Simulation summary

Calculations on a Cl atom (bonded to 3 Mo of the surface; one of 4 alike) of reacted WCl6 (split into Cl2W (on Mo) and 4 × Cl (on Mo)) on clean Mo(110) (θ = 0.89 nm⁻²) with r2SCAN ΔSCF on r2SCAN+rVV10 geometries (remark: its lab check passed, but had no case like this; other products may be lower) yield a Cl 2p3/2 core-level binding energy (CLBE, Fermi-level reference, aligned to one measured peak) of 199.35 eV.
With HSE06 ΔSCF on r2SCAN+rVV10 geometries, we obtain for a Cl atom (bonded to Si, and to Ti of the surface; one of 2 alike) of intact adsorbed SiHCl3 on TiO2(101) (anatase, clean surface) (θ = 0.86 nm⁻²) (remark: its lab check passed, but had no case like this; at best metastable, as a reacted form is lower) a Cl 2p3/2 core ionization energy (relative to the vacuum level of the surface with no adsorbate, calibrated using one experimental peak) of 206.04 eV.
With HSE06 ΔSCF on r2SCAN+rVV10 geometries, we obtain for a Cl atom (in CH2AlCl; bonded to Al) of reacted AlMe2Cl (split into CH2AlCl (on C), CH3 (on C) and H (on C)) on bare diamond(100), with symmetric dimers (2×1) (coverage 0.99 per nm²) (remark: its lab check passed, but had no case like this; other products may be lower) a Cl 2p3/2 core ionization energy (relative to the vacuum level of the surface with no adsorbate, calibrated using one experimental peak) of 205.25 eV.
With r2SCAN ΔSCF on r2SCAN+rVV10 geometries, we obtain for a Cl atom (in Cl3Ti; bonded to Ti; Cl-Ti 2.21 Å) of the adsorbed product of the step TiCl4 → TiCl3* + Cl* on clean MgO(100) slab (θ = 0.71 nm⁻²) (remark: its lab check passed, but had no case like this; the product may have lower forms) a Cl 2p3/2 core ionization energy (relative to the vacuum level of the surface with no adsorbate, calibrated using one experimental peak) of 203.31 eV.
Calculations on a Cl atom (bonded to Al of the surface; accepting 2 H bonds from O) of reacted SiCl4 (split into Cl3Si (on O) and Cl (on Al)) on hydroxylated (1-102)-oriented α-Al2O3 slab with 4.1 singly coordinated and 4.1 bridging OH groups per nm² (θ = 0.82 nm⁻²) with PBEsol ΔSCF on r2SCAN+rVV10 geometries (remark: its lab check passed, but had no case like this; other products may be lower) yield a Cl 2p3/2 core ionization energy (relative to the vacuum level of the surface with no adsorbate, calibrated using one experimental peak) of 203.94 eV.
With r2SCAN ΔSCF on r2SCAN+rVV10 geometries, we obtain for a Cl atom (bonded to Ta; accepting 2 H bonds from O; one of 3 alike) of intact adsorbed TaCl5 on ZrO2(-111) (monoclinic, hydroxylated, bridging OH at 4.5 nm⁻²) (θ = 0.75 nm⁻²) (remark: its lab check passed, but had no case like this; a bond of the surface opens) a Cl 2p3/2 core ionization energy (relative to the vacuum level of the surface with no adsorbate, calibrated using one experimental peak) of 203.67 eV.
With RPBE ΔSCF on r2SCAN+rVV10 geometries, we obtain for a Cl atom (in Cl3Ti; bonded to Ti, and to 2 W of the surface) of the adsorbed product of the step TiCl4 → TiCl3* + Cl* on W(110)-(2×1)-O (θ = 1/2, 3-fold hollow sites) (θ = 0.88 nm⁻²) (remark: its lab check passed, but had no case like this; the product may have lower forms) a Cl 2p3/2 core-level binding energy (CLBE, Fermi-level reference, aligned to one measured peak) of 198.88 eV.
Calculations on a Cl atom (bonded to P, and to Ni of the surface; one of 2 alike) of intact adsorbed PCl3 on pristine NiSi(010) in the Pnma setting with b as the smallest lattice parameter (θ = 0.89 nm⁻²) with PBEsol ΔSCF on r2SCAN+rVV10 geometries (remark: its lab check passed, but had no case like this; the thin slab distorts; the surface is metastable, as it has a lower form; at best metastable, as a reacted form is lower) yield a Cl 2p3/2 core-level binding energy (CLBE, Fermi-level reference, aligned to one measured peak) of 198.44 eV.
Calculations on a Cl atom (in Cl3OW; bonded to W, and to Co of the surface) of reacted WOCl4 (split into Cl3OW (on Co) and Cl (on Co)) on clean Co(0001) (θ = 1.19 nm⁻²) with r2SCAN ΔSCF on r2SCAN+rVV10 geometries (remark: its lab check passed, but had no case like this; other products may be lower) yield a Cl 2p3/2 core-level binding energy (CLBE, Fermi-level reference, aligned to one measured peak) of 198.73 eV.
Calculations on a Cl atom (in Cl4Ta; bonded to Ta; one of 2 alike) of reacted TaCl5 (split into Cl4Ta (on In and O) and Cl (on In)) on In2O3(111) (bixbyite, clean surface) (θ = 0.56 nm⁻²) with r2SCAN ΔSCF on r2SCAN+rVV10 geometries (remark: its lab check passed, but had no case like this; other products may be lower) yield a Cl 2p3/2 core ionization energy (relative to the vacuum level of the surface with no adsorbate, calibrated using one experimental peak) of 203.83 eV.
Calculations on a Cl atom (bonded to Ti of the surface) of reacted SiMe2Cl2 (split into C2H6ClSi (on Ti) and Cl (on Ti)) on bare TiN(100) (coverage 0.86 per nm²) with RPBE ΔSCF on r2SCAN+rVV10 geometries (remark: its lab check passed, but had no case like this; other products may be lower) yield a Cl 2p3/2 core-level binding energy (CLBE, Fermi-level reference, aligned to one measured peak) of 198.04 eV.
Calculations on a Cl atom (bonded to Ga; accepting 2 H bonds from O) of intact adsorbed GaMe2Cl on α-cristobalite SiO2(101) with 4.9 single silanols per nm² (coverage 0.61 per nm²) with PBEsol ΔSCF on r2SCAN+rVV10 geometries (remark: its lab check passed, but had no case like this) yield a Cl 2p3/2 core ionization energy (relative to the vacuum level of the surface with no adsorbate, calibrated using one experimental peak) of 204.32 eV.
With r2SCAN ΔSCF on r2SCAN+rVV10 geometries, we obtain for a Cl atom (in ClH2Si; bonded to Si, and to Cu of the surface) of reacted SiH2Cl2 (split into ClH2Si (on Cu and O) and Cl (on Cu)) on bare Cu2O(111) (coverage 0.81 per nm²) (remark: its lab check passed, but had no case like this; another termination may be more stable; the surface is metastable, as it has a lower form; includes a rearrangement of the slab; other products may be lower) a Cl 2p3/2 core ionization energy (relative to the vacuum level of the surface with no adsorbate, calibrated using one experimental peak) of 205.35 eV.
Calculations on a Cl atom (bonded to Al, and to Ta of the surface) of intact adsorbed AlMe2Cl on distorted cubic TaN(100) without adsorbates (θ = 0.65 nm⁻²) with RPBE ΔSCF on r2SCAN+rVV10 geometries (remark: its lab check passed, but had no case like this; the thin slab distorts; the surface is metastable, as it has a lower form; the slab is probably too thin, so it may be 0.4 eV off) yield a Cl 2p3/2 core-level binding energy (CLBE, Fermi-level reference, aligned to one measured peak) of 200.22 eV.
With PBEsol ΔSCF on r2SCAN+rVV10 geometries, we obtain for a Cl atom (bonded to Si, and to 2 Hf of the surface; one of 2 alike) of intact adsorbed Si2Cl6 on bare (001) surface of monoclinic HfO2 (θ = 0.95 nm⁻²) (remark: its lab check passed, but had no case like this; the surface is metastable, as it has a lower form; at best metastable, as a reacted form is lower) a Cl 2p3/2 core ionization energy (relative to the vacuum level of the surface with no adsorbate, calibrated using one experimental peak) of 204.75 eV.
With r2SCAN ΔSCF on r2SCAN+rVV10 geometries, we obtain for a Cl atom (in Cl4Ta; bonded to Ta, and to Ta of the surface; one of 2 alike) of the adsorbed product of the step TaCl5 → TaCl4* + Cl* on bare Ta(110) (coverage 0.81 per nm²) (remark: its lab check passed, but had no case like this; the product may have lower forms) a Cl 2p3/2 core-level binding energy (CLBE, Fermi-level reference, aligned to one measured peak) of 199.21 eV.
With PBEsol ΔSCF on r2SCAN+rVV10 geometries, we obtain for a Cl atom (in Cl3Zr; bonded to Zr) of reacted ZrCl4 (split into Cl3F2Zr (with F2 from the slab, on O and Zn) and Cl (on Zn)) on wurtzite ZnO(10-10) face after fluorination to 11.9 F atoms per nm² (θ = 0.75 nm⁻²) (remark: its lab check passed, but had no case like this; the surface is metastable, as it has a lower form; other products may be lower) a Cl 2p3/2 core ionization energy (relative to the vacuum level of the surface with no adsorbate, calibrated using one experimental peak) of 205.06 eV.
Calculations on an added Cl atom (bonded to 3 In at 2.57 to 2.67 Å; 1.5 Å into the amorphous InGaZnO4 from the interface) at an O vacancy with added Cl (charge +1; 1.5 Å into the amorphous InGaZnO4 from the interface) in a stack of a-SiO2 on a-InGaZnO4 with PBEsol ΔSCF on HSE06 geometries (remark: atoms' shifts narrowly missed their lab check; one small model of the interface) yield a Cl 2p3/2 photoelectron binding energy Eb (from the a-InGaZnO4 valence-band top, scale anchored to one experimental line) of 198.61 eV.
With r2SCAN ΔSCF on r2SCAN+rVV10 geometries, we obtain for a Cl atom (bonded to Si) of intact adsorbed SiCl2 on Ir(111) surface with a 1/4 ML (2×2) oxygen overlayer in fcc hollow sites (θ = 0.98 nm⁻²) (remark: its lab check passed, but had no case like this; a bond of the surface opens) a Cl 2p3/2 core-level binding energy (CLBE, Fermi-level reference, aligned to one measured peak) of 198.78 eV.
With r2SCAN ΔSCF on r2SCAN+rVV10 geometries, we obtain for a Cl atom (bonded to 3 Ti of the surface) of the adsorbed product of the step MoCl5 → MoCl4* + Cl* on clean Ti(0001) (θ = 0.84 nm⁻²) (remark: its lab check passed, but had no case like this; the product may have lower forms) a Cl 2p3/2 core-level binding energy (CLBE, Fermi-level reference, aligned to one measured peak) of 199.65 eV.
Calculations on a Cl atom (bonded to Si of the surface) of reacted GeCl4 (split into Cl3Ge (on Si) and Cl (on Si)) on (2×1)-reconstructed Si(100) surface with one Si–OH and one Si–H per dimer, all Si–OH on the same side of the row (θ = 0.85 nm⁻²) with HSE06 ΔSCF on r2SCAN+rVV10 geometries (remark: its lab check passed, but had no case like this; the surface is metastable, as it has a lower form; includes a rearrangement of the slab; other products may be lower) yield a Cl 2p3/2 core ionization energy (relative to the vacuum level of the surface with no adsorbate, calibrated using one experimental peak) of 203.70 eV.
Calculations on a Cl atom (bonded to Mo, and to Y of the surface; Cl-Mo 2.42 Å, Cl-surface Y 3.08 Å) of intact adsorbed MoO2Cl2 on Y2O3(111) (bixbyite, clean surface) (θ = 0.52 nm⁻²) with PBEsol ΔSCF on r2SCAN+rVV10 geometries (remark: its lab check passed, but had no case like this; partly dissociated, with a bond stretched by over 18%; at best metastable, as a reacted form is lower) yield a Cl 2p3/2 core ionization energy (relative to the vacuum level of the surface with no adsorbate, calibrated using one experimental peak) of 204.19 eV.
Calculations on a Cl atom (bonded to La of the surface; accepting 4 H bonds from O) of reacted SiCl4 (split into Cl3Si (on O) and Cl (on La)) on hydroxylated hexagonal La2O3(0001) (10.0 OH/nm²) (θ = 0.83 nm⁻²) with r2SCAN ΔSCF on r2SCAN+rVV10 geometries (remark: its lab check passed, but had no case like this; one of several forms of this termination; the surface is metastable, as it has a lower form; other products may be lower; a little less sure, as it converged slowly) yield a Cl 2p3/2 core ionization energy (relative to the vacuum level of the surface with no adsorbate, calibrated using one experimental peak) of 201.06 eV.
Calculations on a Cl atom (no bond to the surface; accepting 3 H bonds from O) of reacted SiH2Cl2 (split into ClH2Si (on O) and Cl (with no bond to the surface)) on AlN(0001), with OH on three in four of the top Al atoms and H2O on the rest (coverage 1.00 per nm²) with r2SCAN ΔSCF on r2SCAN+rVV10 geometries (remark: its lab check passed, but had no case like this; the slab has an unscreened polarization field; the surface is metastable, as it has a lower form; the slab's own field lowers the top's lines by roughly 0.55 eV against the substrate's; other products may be lower) yield a Cl 2p3/2 core ionization energy (relative to the vacuum level of the surface with no adsorbate, calibrated using one experimental peak) of 202.33 eV.
With PBEsol ΔSCF on r2SCAN+rVV10 geometries, we obtain for a Cl atom (in CH3AlCl; bonded to Al, and to Si of the surface) of reacted AlMe2Cl (split into CH3AlCl (on Ge and Si) and CH3 (on Si)) on clean Si0.5Ge0.5(100)-p(2×2) with buckled dimers (θ = 0.82 nm⁻²) (remark: its lab check passed, but had no case like this; one random arrangement of the alloy; other products may be lower) a Cl 2p3/2 core ionization energy (relative to the vacuum level of the surface with no adsorbate, calibrated using one experimental peak) of 204.81 eV.
Calculations on a Cl atom (bonded to 3 Cu of the surface) of the adsorbed product of the step WCl5 → WCl4* + Cl* on bare Cu(111) (coverage 1.14 per nm²) with r2SCAN ΔSCF on r2SCAN+rVV10 geometries (remark: its lab check passed, but had no case like this; may be in another magnetic state; the product may have lower forms) yield a Cl 2p3/2 core-level binding energy (CLBE, Fermi-level reference, aligned to one measured peak) of 197.94 eV.
With HSE06 ΔSCF on r2SCAN+rVV10 geometries, we obtain for a Cl atom (bonded to Si of the surface) of reacted SiH2Cl2 (split into ClH2Si (on N) and Cl (on Si)) on beta-Si3N4 (10-10) (clean surface) (θ = 0.76 nm⁻²) (remark: its lab check passed, but had no case like this; other products may be lower) a Cl 2p3/2 core ionization energy (relative to the vacuum level of the surface with no adsorbate, calibrated using one experimental peak) of 205.39 eV.
Calculations on a Cl atom (bonded to 3 Pt of the surface; one of 2 alike) of the adsorbed product of the step WCl4* → WCl3* + Cl* (earlier: WCl5 dissociates at its bond to Cl) on clean Pt(111) (θ = 0.94 nm⁻²) with r2SCAN ΔSCF on r2SCAN+rVV10 geometries (remark: its lab check passed, but had no case like this; the program warned about the relaxation's electronic state; the product may have lower forms) yield a Cl 2p3/2 core-level binding energy (CLBE, Fermi-level reference, aligned to one measured peak) of 198.30 eV.
Calculations on a Cl atom (in Cl4W; bonded to W; one of 2 alike) of the adsorbed product of the step WCl5 → WCl4* + Cl* on bare Al(111) (coverage 0.91 per nm²) with RPBE ΔSCF on r2SCAN+rVV10 geometries (remark: its lab check passed, but had no case like this; the product may have lower forms) yield a Cl 2p3/2 core-level binding energy (CLBE, Fermi-level reference, aligned to one measured peak) of 198.24 eV.
Calculations on a Cl atom (bonded to 2 Ga of the surface) of the adsorbed product of the step TiCl4 → TiCl3* + Cl* on beta-Ga2O3 (010) (clean surface) (θ = 0.73 nm⁻²) with PBEsol ΔSCF on r2SCAN+rVV10 geometries (remark: its lab check passed, but had no case like this; the surface is metastable, as it has a lower form; the product may have lower forms) yield a Cl 2p3/2 core ionization energy (relative to the vacuum level of the surface with no adsorbate, calibrated using one experimental peak) of 205.34 eV.
Calculations on a Cl atom (bonded to Ge of the surface; one of 2 alike) of the adsorbed product of the step MoO2Cl* → MoO2* + Cl* (earlier: MoO2Cl2 dissociates at its bond to Cl) on bare Ge(100) in the p(2×2) buckled-dimer reconstruction (θ = 0.78 nm⁻²) with HSE06 ΔSCF on r2SCAN+rVV10 geometries (remark: its lab check passed, but had no case like this; the product may have lower forms) yield a Cl 2p3/2 core ionization energy (relative to the vacuum level of the surface with no adsorbate, calibrated using one experimental peak) of 203.03 eV.
With PBEsol ΔSCF on r2SCAN+rVV10 geometries, we obtain for a Cl atom (bonded to Al, and to Ga of the surface) of intact adsorbed AlMe2Cl on clean GaAs(110) slab (θ = 0.74 nm⁻²) (remark: its lab check passed, but had no case like this) a Cl 2p3/2 core ionization energy (relative to the vacuum level of the surface with no adsorbate, calibrated using one experimental peak) of 204.00 eV.